BaCdOSe (P63mc, No. 186) was studied in hybrid DFT (HSE06), where its computed smallest direct gap equals 2.60 eV and its computed band gap with SOC equals 2.47 eV.